Calculated properties

HfZr$_{2}$Se$_{3}$Te$_{3}$ (P3m1) (P = 1.5 GPa) was studied in rVV10, where its density of states within about 0.2 eV of the Fermi level equals 0.270 states/eV per atom.